Calculated properties

## Li2ScMnS4 in P2/m, neutral S vacancy (next to 3 Li, 2 Mn and 1 Sc), 32-atom cell
DFT (r2SCAN) results
near-Fermi-level density of states (DOS, window half-width ≈ 0.4 eV): 0.120 states/eV per atom
spin polarisation near the Fermi level: 99.97 %
cell spin magnetic moment: 18 Bohr magnetons
maximum atom-resolved spin moment: 4.402 Bohr magnetons

## In2BSb3(100) surface in I-4m2, 4.2 Å thick layer
DFT-PBEsol results
E_vac − E_CBM: 4.16 eV

## ScZr4N in P-1, neutral H interstitial, 36-atom cell
DFT-PBEsol results
near-Fermi-level density of states (DOS, window half-width ≈ 0.4 eV): 0.931 states/eV per atom

## Fe6CoNi5 in P4/mmm, Pt_{Co} center, site fraction 1/4
DFT (r2SCAN) results
near-Fermi-level density of states (DOS, window half-width ≈ 0.4 eV): 0.708 states/eV per atom
spin polarisation near the Fermi level: -62.76 %
cell spin magnetic moment: 87.75 Bohr magnetons
maximum atom-resolved spin moment: 2.999 Bohr magnetons